First-principles data

HSE06 hybrid DFT gives a C-on-O substitution neighboring a S-on-O substitution in monoclinic hafnium oxide (charge -1, spin 1/2, on the O site with 4 Hf at a mean 2.20 Å and the O site with 3 Hf at a mean 2.08 Å, about C1 symmetry, nucleus: C with 4 Hf at 2.17 to 2.26 Å and 1 S at 2.39 Å, part of the defect and with the most spin) (remark: this charge is never the stable one) an A$_{iso}$(¹³C) of 46.9 MHz, a dipolar ¹³C hyperfine coupling constant T (A∥ = a$_{iso}$ + 2T) of 45.4 MHz, an integrated spin magnetization in the atom's Voronoi volume of 0.501 electrons, a local s-channel spin population (PAW-sphere projection) of 0.015 electrons and a l = 1 component of the spin population in the atom's PAW sphere of 0.260 electrons.
RPBE-D3//r2SCAN+rVV10 gives Zr(NEtMe)4 adsorbed on hydroxylated bixbyite In2O3(111), with 3.4 bridging OH per nm² (adsorbed as the whole molecule, 0.56 per square nanometre) (remark: not checked against measurements; at best metastable, as a reacted form is lower in r2SCAN+rVV10; a bond of the surface opens) an adsorption energy (negative if bound) of -1.44 eV.
r2SCAN meta-GGA predicts that a C-on-Mg substitution in MgZn$_{3}$Se$_{4}$ (P$\bar{4}$3m, cubic) (chemically ordered alloy) has a nearest-neighbor C-Se distance (charge state +2) of 2.05 Å, a distance of the C atom from the lattice site, charge +2 of 0.04 Å, a nearest-neighbor C-Se distance (charge state +1) of 1.97 Å, a distance of the C atom from the lattice site, charge +1 of 0.53 Å, a nearest-neighbor C-Se distance (charge state 0) of 1.73 Å and a distance of the C atom from the lattice site, charge 0 of 2.65 Å.
HSE06 hybrid DFT predicts that Au in an interstitial position in cubic yttrium oxide (Ia$\bar{3}$, cubic) (minimum-energy geometry along the jump path) (remark: not checked against measurements) has a lowest eigenvalue of the elastic dipole tensor in charge state +1, with the Fermi level at the VBM (positive for lattice expansion) of 7.4 eV, a middle principal elastic dipole moment at charge +1, Fermi level at VBM (sign convention: positive expands the crystal) of 16.6 eV and a maximum eigenvalue of the elastic dipole tensor P$_{ij}$ for q = +1 and E$_{F}$ = E$_{VBM}$ (positive = expansive) of 20.3 eV.